Calculated properties

Ni6GeB2 [Immm]; DFT-r2SCAN; calculated band-gap energy: 0.00 eV
MgNb2O4 [Pbcn]; DFT-HSE06; calculated band-gap energy: 2.22 eV
CrTa5S4 [Aem2]; DFT-HSE06; calculated band-gap energy: 0.00 eV
kesterite-type CZSiS; DD-RSH-CAM with spin-orbit coupling; calculated band-gap energy: 3.67 eV [lab value: Cu2ZnSiS4 (wurtz-stannite, Pmn21): band gap 2.97 eV (300 K, indirect)]
pyrochlore aluminium trifluoride; DFT-HSE06; calculated band-gap energy: 10.37 eV [lab value: AlF3 (R-3c): band gap 11.0 eV (approximate value)]
Ni6V2O9 [#148]; DFT-HSE06; calculated band-gap energy: 2.83 eV
Ti4Sn11WO32 [#42]; r2SCANh; calculated band-gap energy: 0.60 eV
Ba7Sr6Hg(O2)14 [P-1]; DFT-HSE06; calculated band-gap energy: 3.27 eV
Ti8W3N12 [#12]; DFT-r2SCAN; calculated band-gap energy: 0.00 eV
NaLiSc2Te4 [P-3m1]; DD-r2SCANH with spin-orbit coupling; calculated band-gap energy: 1.13 eV
SrZn4S5 [#198]; r2SCAN+rVV10; calculated band-gap energy: 2.67 eV
Na3HI2 [Pnma]; DFT-HSE06; calculated band-gap energy: 4.45 eV
Li3Zn4AsS8 [#81]; DFT-HSE06; calculated band-gap energy: 1.79 eV
Sr16Ca7AlVW7O48 [#1]; r2SCANh; calculated band-gap energy: 3.65 eV
ordered Cs0.5Na0.5F [#62]; r2SCAN+rVV10; calculated band-gap energy: 6.73 eV
HgZn6O7 [#4]; DFT-HSE06; calculated band-gap energy: 1.72 eV
Bi7RuO8(NO3)8 [#8]; DFT-HSE06; calculated band-gap energy: 2.82 eV
Sc2CF2 [#164]; GW (G₀W₀@r2SCAN); calculated band-gap energy: 2.15 eV
Ba3BiAs [P21/c]; DFT-HSE06; calculated band-gap energy: 0.99 eV
Ag(BF4)F2 [P-1]; DFT-HSE06; calculated band-gap energy: 1.99 eV
Ti2TaP6TeO24 [#146]; r2SCANh; calculated band-gap energy: 2.35 eV
Tl2Ca2O5 [#36]; DFT-HSE06; calculated band-gap energy: 2.18 eV
ordered AlAs0.5P0.5 [#26]; DFT-HSE06; calculated band-gap energy: 2.36 eV
Ba4Mo3O12(SeO3) [#1]; DFT-HSE06; calculated band-gap energy: 4.53 eV